Computed values

Task: estimate the r2SCAN result for Ga4Pd8Y [No. 139].
Answer: calculated band gap 0.00 eV

Task: estimate the HSE06 result for CdHgSe2 [No. 160].
Answer: calculated band gap 0.53 eV

Q: What does HSE06 give for Tl2CuMnS4 [Fddd]?
A: The calculated band gap is 0.98 eV.

Task: estimate the r2SCAN result for Al5Pt2Mg [No. 71].
Answer: calculated band gap 0.00 eV